Computed values

monoclinic ZrO2 [P2_1/c], Te_O, charge -1, spin 1/2, on the O site with 3 Zr at a mean 2.09 Å, about C1 symmetry, nucleus: Zr with 6 O at 2.11 to 2.26 Å and 1 Te at 2.60 Å, with the most spin by PBEsol on HSE06 geometries (remark: hardly checked against measurements for such a metal; the orbital term is left out, and may be large; the isotropic part lacks core polarization) → ⁹¹Zr anisotropic hyperfine coupling constant b (A∥ = a + 2b) 9.21 MHz
bare TiN(100), Si atom (bonded to 2 H, and to N of the surface) of intact adsorbed SiH2, coverage 0.86 per nm² by RPBE ΔSCF on r2SCAN+rVV10 geometries (remark: its lab check passed, but had no case like this) → Si 2p3/2 core-level binding energy relative to E_F (calibrated against one experimental peak) 100.48 eV
a free-standing (10-10) film of 6 cation layers cut from wurtzite (P63mc) GaN, 2×1 cell, bare, doped with 1 Sc for Ga per 33 Å² cell, dopants in the second cation layer by one-shot HSE06 on r2SCAN+rVV10 orbitals and geometries (remark: not checked against measurements) → solution energy (taking up rock-salt ScN and giving off wurtzite GaN) 0.977 eV per Sc
reactant complex of the gas-phase ligand exchange Ni(CH2CHCH2)Cp + In(CH3)3 → Ni(CH3)Cp + In(CH2CHCH2)(CH3)2, total electron spin 0 by PBE0-D3(BJ)//ωB97X-D3(BJ) (remark: not checked against measurements) → enthalpy relative to the separated reactants at 298 K -26.5 kJ/mol
HfO2 (amorphous, 6.7 surface F per nm²), N atom (bonded to 2 C and Si, and to Hf of the surface; one of 2 alike) of intact adsorbed SiMe2(NMe2)2, adsorbed at a surface density of 0.84 × 10¹⁴ per cm² by HSE06 ΔSCF on r2SCAN+rVV10 geometries (remark: its lab check passed, but had no case like this; one small patch, and a learned potential made the glass; the surface is metastable, as it has a lower form) → BE(N 1s) relative to E_vac of the surface prior to adsorption (single-line experimental calibration) 405.33 eV
a-InGaZnO (In:Ga:Zn = 5:1:3), O atom (of a hydroxyl; neighbours Zn at 2.20 Å (which has 5 O), In at 2.25 Å (6 O), In at 2.32 Å (5 O), In at 2.46 Å (6 O); H at 0.975 Å; 0.98 Å from the defect) at interstitial H (charge +1; as a hydroxyl; nearest metals Zn at 2.6 Å, In at 2.6 Å, In at 2.7 Å, In at 2.7 Å and In at 2.8 Å) by r2SCAN with a full core hole (remark: such values missed their lab check; a learned potential made the glass) → O K-edge XAS onset shift vs. the same atom in the defect-free structure 2.13 eV, O K-edge absorption centroid shift relative to the same atom without the defect 0.99 eV
cubic diamond (C), Mg_C, overall spin moment 1 μB when the defect charge is -1, 0 μB when it is -2 by r2SCAN (remark: this method missed its lab check) → ε(−/2−) − E_v 2.52 eV, E_c − ε(−/2−) 1.84 eV
dissociation of adsorbed SiH2Cl2 into SiHCl2* and H* on the Ru/Si-terminated (110) surface of CsCl-type RuSi at an O precoverage of 12.3 nm⁻², periodic surface cell of 0.97 square nanometres by optB88-vdW//rev-vdW-DF2 (remark: the same calculation in rev-vdW-DF2 missed its lab check on clean surfaces' barriers; the surface itself rearranges; it may split as it lands; the layer has a lower arrangement that the search missed; the search may have missed a lower arrangement of the layer; may include a further rebuilding of the surface; no saddle, and the path may rise further) → peak energy of the proposed reaction pathway with respect to the adsorbed reactant 0.62 eV